Task: estimate the r²SCAN result for the (11-20) facet of rhombohedral Ca4Ag2ZnGa in R-3m (t_film = 7.7 Å).
Answer: mean distance to the nearest neighbour 3.074 Å, distance between the film's outermost nuclei 5.255 Å and shortest distance between two atoms 2.967 Å

Q: What does DD-r2SCANH give for rhombohedral CsInF3 in R-3?
A: The calculated band gap is 5.49 eV.

Task: estimate the optB88-vdW result for a neutral B interstitial in BaBAsO5 in P3121 (24-atom cell).
Answer: net spin moment of the cell 1 μB and largest spin moment on one atom 0.270 μB

Q: What does WC give for cubic RuFeIrSi in F-43m?
A: The density of states within about 0.4 eV of the Fermi level is 0.777 states/eV per atom, the spin polarisation near the Fermi level is -46.45 % and the largest spin moment on one atom is 2.976 μB.